Simulation summary

When NiErB4 in I4/mmm is calculated with r2SCAN, the interband ε_2 at 3 eV is 9.7 and the interband ε_2 at 5 eV is 7.3.
When Sn5Ir6B2 in P-62m is calculated with r2SCAN, the mean Bader charge on iridium atoms is -0.81 e, the mean Bader charge on tin atoms is 0.88 e and the mean Bader charge on boron atoms is 0.22 e.
When PuCd2Cs3Br9 in P-3m1 is calculated with r²SCAN+rVV10, the DOS(E_F) (with SOC) is 0.29 per eV per atom.
We ran r2SCAN on Ga2TiO5 in C2/c and found that its mean Bader basin volume V_Bader of Ga is 7.2 Å3, its mean Bader basin volume V_Bader of Ti is 6.8 Å3 and its mean Bader basin volume V_Bader of O is 12.0 Å3.
When Y4Ru2Pd in R-3m is calculated with r2SCAN, the N(E_F) is 0.42 per eV per atom.
We ran r2SCAN on CsK2PdF5 in P4/mbm and found that its F 2p orbital occupancy per atom is 5.7 and its mean energy of the filled fluorine 2p states measured from the valence band edge is -2.73 eV.
We ran r2SCAN on NaPrO2 in I41/amd and found that its effective hole mass parallel to the ab plane is 0.68 mₑ.
When Tc2Zr3Mg in P4/mmm is calculated with r2SCAN, the average imaginary part of the interband relative permittivity (800–2500 nm) is 25.